Computed values

At the DFT-HSE06 level, interstitial O near the interface of SiO2 on the polar faces of 4H-SiC (0.4 Å into the amorphous SiO2 from interface 2, the C face, (000-1), of 4H-SiC against SiO2, bonded to 1 C + 1 Si at charge +1, bonded to 3 Si at charge -2) (remark: one site in one model; this method missed its lab check) shows a 17O isotropic hyperfine interaction at the main spin-bearing atom, charge state +1 of -26.5 MHz. According to DFT-HSE06, Ga-site Al near the a-Al₂O₃/a-InGaZnO₄ interface (4-coordinated site (all O) in amorphous InGaZnO₄, 1.1 Å away from interface 1) (remark: one site in one model; this method missed its lab check) has a 17O isotropic hyperfine interaction at the main spin-bearing atom, charge state +1 of -51.9 MHz. According to DFT-HSE06, an O vacancy with 2 Al in place of 2 Hf beside it near the interface of amorphous HfO2 on amorphous InGaZnO4 (5.7 Å into the amorphous HfO2 from interface 1) (remark: one site in one model; the defect moves or rebonds away from this site; this method missed its lab check) has a 17O isotropic hyperfine interaction at the main spin-bearing atom, charge state +3 of -49.5 MHz. According to DFT-HSE06, interstitial O near the monoclinic HfO₂(001)/amorphous SiO₂ interface (in monoclinic HfO₂, 0.1 Å from interface 1, bonded to 1 O in the +2 charge state and to 2 Si in the -2 charge state) (remark: one site in one model; its depth differs with its charge; this method missed its lab check) has a 17O isotropic hyperfine interaction at the main spin-bearing atom, charge state -1 of -35.7 MHz.